When YLi2Ge2 in I4/mmm is calculated with DFT-r2SCAN, the shear modulus G is 43 GPa and the modulus of elasticity is 103 GPa. When Ho2O2Te in I4/mmm is calculated with r²SCAN+rVV10, the atomic volume is 18.5 Å^3/atom. When Ti6CuHgC3Bi in R3m is calculated with DFT-r2SCAN (remark: the magnetic order is undecided), the magnetic moment per atom is 0.07 μB/atom. We ran derived from HSE06, and from the study of doping limits (r²SCAN, against HSE06's band edges) on Al3ZnCu2PS5 in P-4 and found that its energy difference between the n-type and p-type doping limits is 0.64 eV.